Computed values

When tetragonal Pd2RhScH2 [I4/mmm] is calculated with r²SCAN, the volumetric mass density is 8.97 g/cm^3, the energy above the convex hull of competing phases is 37 meV per atom, the cohesive energy per atom is 4.27 eV/atom and the electronic density of states at the Fermi level N(EF) is 0.11 per eV per atom.